First-principles data

hexagonal La7Pd3 intermetallic in P6_3mc, No. 186 / r²SCAN / avg. Bader charge (La) 0.79 e / avg. Bader charge (Pd) -1.84 e